Compound  Symmetry  Functional  Remark  Energy of formation [eV/atom]
AuNi3In2  #187  RPBE  -  -0.1
Cs2Na2OBr2  #139  PBE+D3(BJ)  -  -1.5
W2Zr2Se7Te  #156  PET-OMAD-S (machine-learned potential)  doubtful: it includes the strain energy of another functional's geometry  -0.8
Ba3Sn2  P43212  PBEsol  -  -0.7
Gd2In  #194  MACE-MPA-0 (machine-learned potential)  -  -0.4
MgZrTa2O8  #3  PBEsol  -  -3.1
MgZnGa4O8  F-43m  r²SCAN  doubtful: it includes the strain energy of another functional's geometry  -2.2
ScNO4  #141  PBEsol  -  -1.5
GeSb2S2Te2  #160  LDA  doubtful: it includes the strain energy of another functional's geometry  -0.2
TaWRu2Co2  #44  PBEsol  -  0.0
Ti2VS4Se2  P3m1  PBE+D3(BJ)  -  -1.2
TaReS3Te  P3m1  LDA  doubtful: it includes the strain energy of another functional's geometry  -0.7
ordered Mo0.75W0.25Se2  #44  MACE-MPA-0 (machine-learned potential)  doubtful: it includes the strain energy of another functional's geometry  -0.6
Au3Ag3Sn2  #25  PBE  doubtful: it includes the strain energy of another functional's geometry  0.1
MnCoS  #216  PBEsol  doubtful  -0.1
ordered GeS0.8Se0.2  #71  LDA  -  -0.3